We ran transition-state theory on r2SCAN+rVV10 with PBEsol's prefactor on a single Cu adatom on a single pseudomorphic layer of Co on Ru(0001) (remark: not checked against measurements; a lower site may have been missed; the program warned about an electronic state; the added element's arrangement is assumed; only a scale, as the barrier is under 3 kT) and found that its rate per path of hopping in the easiest direction (250 °C) is 2.4e+11 s⁻¹ and its rate per path of hopping in the easiest direction (400 °C) is 4e+11 s⁻¹.

When a single Pt adatom on 3% biaxially tensile-strained Ag(111) is calculated with transition-state theory on r2SCAN+rVV10 (remark: not checked against measurements; only a scale, as the barrier is under 3 kT), the rate per path of hopping in the easiest direction (25 °C) is 1.9e+11 s⁻¹, the rate per path of hopping in the easiest direction (100 °C) is 3.1e+11 s⁻¹, the rate per path of hopping in the easiest direction (250 °C) is 5.3e+11 s⁻¹ and the rate per path of hopping in the easiest direction (400 °C) is 7.1e+11 s⁻¹.

We ran transition-state theory on r2SCAN+rVV10 with RPBE's prefactor on a single Y adatom on Ni(111) (remark: this method missed its lab check on barriers; only a scale, as the barrier is under 3 kT) and found that its rate per path of hopping in the easiest direction (25 °C) is 1.5e+11 s⁻¹, its rate per path of hopping in the easiest direction (100 °C) is 2.3e+11 s⁻¹, its rate per path of hopping in the easiest direction (250 °C) is 3.8e+11 s⁻¹ and its rate per path of hopping in the easiest direction (400 °C) is 5e+11 s⁻¹.

We ran transition-state theory on HSE06//r2SCAN+rVV10 with r2SCAN+rVV10's prefactor on Ge_1/α-Al₂O₃(0001) (adatom on the bare support) (remark: the same calculation in r2SCAN+rVV10 missed its lab check on barriers) and found that its rate per path of hopping in the easiest direction (25 °C) is 720000 s⁻¹, its rate per path of hopping in the easiest direction (100 °C) is 1.4e+07 s⁻¹, its rate per path of hopping in the easiest direction (250 °C) is 4.3e+08 s⁻¹ and its rate per path of hopping in the easiest direction (400 °C) is 2.9e+09 s⁻¹.

When a single Nb adatom on W(100) is calculated with transition-state theory on r2SCAN+rVV10 (remark: this method missed its lab check on barriers; the slab's magnetism may be an artefact), the rate per path of hopping in the easiest direction (25 °C) is 2.8e-14 s⁻¹, the rate per path of hopping in the easiest direction (100 °C) is 5.1e-09 s⁻¹, the rate per path of hopping in the easiest direction (250 °C) is 0.0050 s⁻¹ and the rate per path of hopping in the easiest direction (400 °C) is 10 s⁻¹.

We ran transition-state theory on r2SCAN+rVV10 on a single W adatom on Cu(100) with Ag in a quarter of its top layer (remark: not checked against measurements; the search for paths was incomplete; the adatom is metastable, as it's lower once it enters or rearranges the surface; the added element's arrangement is assumed) and found that its rate per path of hopping in the easiest direction (25 °C) is 96 s⁻¹, its rate per path of hopping in the easiest direction (100 °C) is 13000 s⁻¹, its rate per path of hopping in the easiest direction (250 °C) is 3.3e+06 s⁻¹ and its rate per path of hopping in the easiest direction (400 °C) is 7.2e+07 s⁻¹.

We ran transition-state theory on rev-vdW-DF2 on a single hafnium adatom on the (111) surface of TiN with a full monolayer of oxygen where the next nitrogen layer would be (remark: the same calculation in r2SCAN+rVV10 missed its lab check on barriers; an idealized termination; the prefactor is assumed, and may be tenfold off) and found that its rate per path of hopping in the easiest direction (25 °C) is 1.4e-07 s⁻¹, its rate per path of hopping in the easiest direction (100 °C) is 0.0015 s⁻¹, its rate per path of hopping in the easiest direction (250 °C) is 68 s⁻¹ and its rate per path of hopping in the easiest direction (400 °C) is 28000 s⁻¹.

When a single Si atom adsorbed on monolayer 1T-SnS₂ is calculated with transition-state theory on PBEsol with r2SCAN+rVV10's prefactor (remark: the same calculation in r2SCAN+rVV10 missed its lab check on barriers), the rate per path of hopping in the easiest direction (25 °C) is 420000 s⁻¹, the rate per path of hopping in the easiest direction (100 °C) is 1.1e+07 s⁻¹, the rate per path of hopping in the easiest direction (250 °C) is 4.9e+08 s⁻¹ and the rate per path of hopping in the easiest direction (400 °C) is 4e+09 s⁻¹.

We ran transition-state theory on r2SCAN+rVV10 on a S monomer on Al(111) (remark: this method missed its lab check on barriers) and found that its rate per path of hopping in the easiest direction (25 °C) is 8600 s⁻¹, its rate per path of hopping in the easiest direction (100 °C) is 500000 s⁻¹, its rate per path of hopping in the easiest direction (250 °C) is 5.1e+07 s⁻¹ and its rate per path of hopping in the easiest direction (400 °C) is 6.6e+08 s⁻¹.

When a single Na adatom on bare Si(100), with buckled dimers (p(2×2)) is calculated with transition-state theory on r2SCAN+rVV10 (remark: this method missed its lab check on barriers; probably depends on the cell's size; the prefactor is assumed, and may be tenfold off), the rate per path of hopping in the easiest direction (25 °C) is 4.2e+09 s⁻¹, the rate per path of hopping in the easiest direction (100 °C) is 1.3e+10 s⁻¹ and the rate per path of hopping in the easiest direction (250 °C) is 4.8e+10 s⁻¹.

When an isolated Mn atom adsorbed on a bare, distorted cubic TaN(100) slab is calculated with transition-state theory on rev-vdW-DF2 (remark: the same calculation in r2SCAN+rVV10 missed its lab check on barriers; a soft, vacancy-free slab, unlike the real crystal), the rate per path of hopping in the easiest direction (25 °C) is 450000 s⁻¹, the rate per path of hopping in the easiest direction (100 °C) is 9.9e+06 s⁻¹, the rate per path of hopping in the easiest direction (250 °C) is 3.4e+08 s⁻¹ and the rate per path of hopping in the easiest direction (400 °C) is 2.4e+09 s⁻¹.

We ran transition-state theory on r2SCAN+rVV10 with PBEsol's prefactor on one adsorbed V atom on an Rh(110) substrate (remark: this method missed its lab check on barriers; the adatom is metastable, as it's lower once it enters or rearranges the surface; functionals disagree on its spin; the slab's magnetism may be an artefact; only a scale, as the barrier is under 3 kT) and found that its rate per path of hopping in the easiest direction (250 °C) is 1.3e+11 s⁻¹ and its rate per path of hopping in the easiest direction (400 °C) is 2.3e+11 s⁻¹.

We ran transition-state theory on r2SCAN+rVV10 on a single Cu adatom on 3% biaxially tensile-strained Au(111) (remark: not checked against measurements) and found that its rate per path of hopping in the easiest direction (25 °C) is 4.6e+10 s⁻¹ and its rate per path of hopping in the easiest direction (100 °C) is 1.1e+11 s⁻¹.

When isolated Ni(ads) on biaxially strained Ir(111) (ε = −3%, compressive) is calculated with transition-state theory on r2SCAN+rVV10 (remark: not checked against measurements), the rate per path of hopping in the easiest direction (25 °C) is 2.6e+08 s⁻¹, the rate per path of hopping in the easiest direction (100 °C) is 1.7e+09 s⁻¹, the rate per path of hopping in the easiest direction (250 °C) is 1.4e+10 s⁻¹ and the rate per path of hopping in the easiest direction (400 °C) is 4.5e+10 s⁻¹.

We ran transition-state theory on rev-vdW-DF2 on a single Ga adatom on clean tetragonal W₂N(001) (β-Mo₂N structure) (remark: the same calculation in r2SCAN+rVV10 missed its lab check on barriers; the surface is metastable, as it has a lower form) and found that its rate per path of hopping in the easiest direction (25 °C) is 0.0040 s⁻¹, its rate per path of hopping in the easiest direction (100 °C) is 4.4 s⁻¹, its rate per path of hopping in the easiest direction (250 °C) is 13000 s⁻¹ and its rate per path of hopping in the easiest direction (400 °C) is 1.1e+06 s⁻¹.

When a W monomer on Zn(0001) is calculated with transition-state theory on r2SCAN+rVV10 (remark: this method missed its lab check on barriers), the rate per path of hopping in the easiest direction (25 °C) is 0.012 s⁻¹, the rate per path of hopping in the easiest direction (100 °C) is 11 s⁻¹, the rate per path of hopping in the easiest direction (250 °C) is 24000 s⁻¹ and the rate per path of hopping in the easiest direction (400 °C) is 1.7e+06 s⁻¹.

We ran transition-state theory on r2SCAN+rVV10 on a single Ru adatom on Ta(110) with Ge in a quarter of its top layer (remark: not checked against measurements; probably depends on the cell's size; the clean slab's structure differs between functionals; the added element's arrangement is assumed) and found that its rate per path of hopping in the easiest direction (25 °C) is 1.5e-08 s⁻¹, its rate per path of hopping in the easiest direction (100 °C) is 0.00018 s⁻¹, its rate per path of hopping in the easiest direction (250 °C) is 8.6 s⁻¹ and its rate per path of hopping in the easiest direction (400 °C) is 3300 s⁻¹.

We ran transition-state theory on r2SCAN+rVV10 on a single Pb adatom on monolayer MoSe₂ (remark: this method missed its lab check on barriers; the prefactor is assumed, and may be tenfold off; only a scale, as the barrier is under 3 kT) and found that its rate per path of hopping in the easiest direction (400 °C) is 8.3e+11 s⁻¹.

We ran transition-state theory on RPBE with r2SCAN+rVV10's prefactor on isolated Ta(ads) on biaxially strained Pt(111) (ε = −1.5%, compressive) (remark: not checked against measurements; only a scale, as the barrier is under 3 kT) and found that its rate per path of hopping in the easiest direction (400 °C) is 2.3e+11 s⁻¹.

We ran transition-state theory on rev-vdW-DF2 with r2SCAN+rVV10's prefactor on a single Co adatom on bare TaC(100) (remark: the same calculation in r2SCAN+rVV10 missed its lab check on barriers; functionals disagree on its spin; only a scale, as the barrier is under 3 kT) and found that its rate per path of hopping in the easiest direction (250 °C) is 1e+11 s⁻¹ and its rate per path of hopping in the easiest direction (400 °C) is 1.7e+11 s⁻¹.

We ran transition-state theory on PBEsol with r2SCAN+rVV10's prefactor on a single Co adatom on Mo(110) with Ru in a quarter of its top layer (remark: not checked against measurements; functionals disagree on its spin; the added element's arrangement is assumed) and found that its rate per path of hopping in the easiest direction (25 °C) is 200 s⁻¹, its rate per path of hopping in the easiest direction (100 °C) is 22000 s⁻¹, its rate per path of hopping in the easiest direction (250 °C) is 5e+06 s⁻¹ and its rate per path of hopping in the easiest direction (400 °C) is 1e+08 s⁻¹.

We ran transition-state theory on RPBE on a single Au adatom on 1.5% biaxially tensile-strained Co(0001) (remark: not checked against measurements) and found that its rate per path of hopping in the easiest direction (25 °C) is 4.5e+10 s⁻¹.

When a Ge monomer on Ti(0001) is calculated with transition-state theory on RPBE (remark: the same calculation in r2SCAN+rVV10 missed its lab check on barriers; the prefactor is assumed, and may be tenfold off; only a scale, as the barrier is under 3 kT), the rate per path of hopping in the easiest direction (400 °C) is 1.3e+12 s⁻¹.

When a single Os_ad on clean NiSi(010) (standard Pnma setting, b shorter than a and c) is calculated with transition-state theory on RPBE with r2SCAN+rVV10's prefactor (remark: the same calculation in r2SCAN+rVV10 missed its lab check on barriers; the thin slab distorts; the surface is metastable, as it has a lower form; the prefactor is assumed, and may be tenfold off), the rate per path of hopping in the easiest direction (25 °C) is 3.7e-13 s⁻¹, the rate per path of hopping in the easiest direction (100 °C) is 4.2e-08 s⁻¹, the rate per path of hopping in the easiest direction (250 °C) is 0.024 s⁻¹ and the rate per path of hopping in the easiest direction (400 °C) is 37 s⁻¹.

When a single Ge atom adsorbed on monolayer 1T-PtS₂ is calculated with transition-state theory on r2SCAN+rVV10 (remark: this method missed its lab check on barriers; the program warned about an electronic state), the rate per path of hopping in the easiest direction (25 °C) is 2.7e+10 s⁻¹ and the rate per path of hopping in the easiest direction (100 °C) is 6.5e+10 s⁻¹.

When a Zr monomer on Re(0001) is calculated with transition-state theory on r2SCAN+rVV10 (remark: this method missed its lab check on barriers), the rate per path of hopping in the easiest direction (25 °C) is 1.4e+08 s⁻¹, the rate per path of hopping in the easiest direction (100 °C) is 9.6e+08 s⁻¹, the rate per path of hopping in the easiest direction (250 °C) is 8.6e+09 s⁻¹ and the rate per path of hopping in the easiest direction (400 °C) is 2.9e+10 s⁻¹.

We ran transition-state theory on PBEsol with r2SCAN+rVV10's prefactor on an Ir monomer on Nb(110) (remark: the same calculation in r2SCAN+rVV10 missed its lab check on barriers) and found that its rate per path of hopping in the easiest direction (25 °C) is 27 s⁻¹, its rate per path of hopping in the easiest direction (100 °C) is 3500 s⁻¹, its rate per path of hopping in the easiest direction (250 °C) is 930000 s⁻¹ and its rate per path of hopping in the easiest direction (400 °C) is 2e+07 s⁻¹.